HfO₂(-111) (monoclinic, hydroxylated, 2.3 terminal OH nm⁻² + 2.3 bridging OH nm⁻²), Hf atom (in ClHHfO; bonded to O and Cl, and to 2 O of the surface) of the adsorbed product of the step (O)2HfCl2* + H2O → (O)2HfCl(OH)* + HCl (earlier: HfCl4 binds at O-H and loses Cl as HCl, then the grafted group loses Cl as HCl to another O-H), coverage 0.76 per nm²; r2SCAN ΔSCF on r2SCAN+rVV10 geometries (remark: not checked against measurements; the product may have lower forms; less sure for a transition metal in a compound); core-level Hf 4f7/2 binding-energy shift (relative to Hf bonded to 4 Cl in gaseous HfCl4) -2.51 eV; initial-state part of the Hf 4f7/2 shift (relative to Hf bonded to 4 Cl in gaseous HfCl4) -1.62 eV; final-state (screening) part of the Hf 4f7/2 shift (relative to Hf bonded to 4 Cl in gaseous HfCl4) -0.89 eV